First-principles data

Compound  Space group  System  Functional  Mean atomic volume [A^3/atom]
ScMn2F8  I-42m, tetragonal  -  PBE+U  12.0
Lu2ScInN4  I-4m2, tetragonal  biaxially strained by -0.75% in the (110) plane  RPBE  13.2
Sn3Si3N8  Pm, monoclinic  biaxially strained by +2.4% in the (010) plane  PET-OMat-S (machine-learned potential)  14.1
SiGe  Cm  -  GFN1-xTB (tight binding)  23.1